Computed values

HSE run on hexagonal In-Bi compound InBi in P63mc, (11-20) surface plane, t_film = 7.1 Å finished: VBM depth below vacuum = 4.8 eV